First-principles data

compound & symmetry & system & method & remark & result & experimental value \\
\hline
ordered Zr0.5Ti0.5O2 & Cmmm, #65 & - & SevenNet-l3i5 (machine-learned potential) & - & volume 12.0 Å³/atom & - \\
NiAs-type BeS & - & - & DFT (PBE) & without LO-TO splitting & highest zone-center phonon 584 cm-1 & - \\
CuAu-ordered GaP0.5As0.5 & P-4m2, #115 & lattice fixed to that of Al2PAs & DFT (PBE) & - & lowest optical phonon at the zone centre (negative if imaginary) 88.46 cm⁻¹ & - \\
rock-salt LiCl & Fm-3m & - & GW (G0W0 from PBE) & - & computed band gap 9.11 eV & band gap 9.5 eV (approximate, exciton absorption not clearly separated, optical absorption) \\